Simulation summary

## Zn4CuPd in C2/m
r2SCAN meta-GGA results
elastic constant (C44): 83.9 GPa
elastic constant (C55): 45.1 GPa
elastic constant (C66): 81.8 GPa
elastic constant (C15): -9.9 GPa
elastic constant (C25): 0.3 GPa
elastic constant (C35): 8.8 GPa

## C11b molybdenum disilicide
r2SCAN meta-GGA results
interband ε2 (3 eV): 24
interband ε2 (5 eV): 20

## NbFeSr4O8 in Cmmm
r2SCAN+U shifted to the HSE06 gap results
refractive index at long wavelengths: 2.02
electronic permittivity: 4.09
refractive index at 589 nm: 2.08
birefringence at long wavelengths: 0.020
birefringence at 589 nm: 0.025
Abbe number: 23

## Ta3TeI4Br3 in P3m1
r2SCAN+rVV10 results
field gradient Vzz (Ta): -18.0 ×10²¹ V/m²
field gradient's asymmetry (Ta): 0.13
quadrupole coupling size (Ta): 1382 MHz
highest NQR line (Ta): 296 MHz
field gradient Vzz (Te): -0.61 ×10²¹ V/m²
field gradient's asymmetry (Te): 0.00